Computed values

Task: estimate the LAK on r2SCAN geometries result for an In atom (bonded to 5 O and 1 H; to 5 O without the defect; 2.22 Å from the defect) at interstitial H (charge -1; as H on metal; nearest metals In at 1.9 Å, In at 2.0 Å, In at 2.2 Å, In at 3.0 Å and Zn at 3.3 Å) in a-InZnO (In:Zn = 2:1) (remark: such values missed their lab check, which had only other elements; a learned potential made the glass; usually not the lowest form at this charge; includes a lasting rearrangement of the glass).
Answer: quadrupole coupling C_Q of ¹¹⁵In 159 MHz

Q: What does HSE06 on r2SCAN geometries give for an In atom (with a share of the trapped electrons; neighbours O at 2.11, 2.13, 2.24 and 2.34 Å; nearest metal Ga at 2.64 Å; 2.55 Å from the defect) at interstitial H (charge -1; as a hydroxyl; nearest metals In at 2.5 Å, Ga at 2.6 Å, In at 2.6 Å, In at 2.7 Å and In at 3.3 Å) in a-InGaO (In:Ga = 2:1) (remark: such values missed their lab check, which had only other elements; a learned potential made the glass; metals trap two of the electrons, and in HSE06 such forms are almost never as stable as charge +1)?
A: The quadrupole coupling C_Q of ¹¹⁵In is -255 MHz and the field-gradient asymmetry η is 0.37.

Q: What does r²SCAN give for an In atom (bonded to 4 O; 3.95 Å from the defect) at interstitial H (charge -1; as H on metal; nearest metals In at 1.8 Å, In at 2.3 Å, In at 2.4 Å, In at 3.6 Å and In at 3.7 Å) in a-InZnO (In:Zn = 5:1) (remark: such values missed their lab check, which had only other elements; a learned potential made the glass; usually not the lowest form at this charge; includes a lasting rearrangement of the glass)?
A: The quadrupole coupling C_Q of ¹¹⁵In is 238 MHz and the field-gradient asymmetry η is 0.80.